DFT results

| crystal | symmetry | method | result | lab value |
|---|---|---|---|---|
| monoclinic LiB₃O₅ | P2₁ | r²SCAN+rVV10 | mass per unit volume 2.41 g/cm³; E_compound − E_competing phases 69 meV/atom; cohesive energy 6.41 eV atom⁻¹ | LiB3O5 (Pna21): density = 2.47 g/cm³ (single crystal, X-ray density, X-ray diffraction) |
| monoclinic Fe₃Ca₂O₈ | C2 | r²SCAN | mass per unit volume 4.07 g/cm³; E_compound − E_competing phases 34 meV/atom; cohesive energy 5.19 eV atom⁻¹ | - |
| cubic BeCo₂Ti | Fm-3m | PBEsol | mass per unit volume 6.90 g/cm³; N(E_F) 0.13 per eV per atom | - |
| monoclinic AuCsClF₂ | C2/m | r²SCAN+rVV10 | mass per unit volume 5.34 g/cm³; cohesive energy 3.25 eV atom⁻¹ | - |